## Pd2Ni2GeSi (space group P4mm)
HSE results
DOS within ~0.4 eV of EF: 0.131 states/eV per atom
maximum zone-centre phonon frequency ω_max of the modelled cell: 410.4 cm-1

## L12 FePd3 (space group Pm-3m), at 10 GPa
GGA-PBEsol results
calculated band gap Eg: 0.00 eV
measured: FePd3 (Pm-3m) at ambient pressure: band gap = 0 eV (a metal, no gap)

## PbS₅Sn₄ (space group C2/m, #12)
r²SCAN results
volume per atom: 24.9 Å³/atom

## CoCuRu₂ (space group P4/mmm, #123)
PET-OMat-S (machine-learned potential) results
volume per atom: 12.6 Å³/atom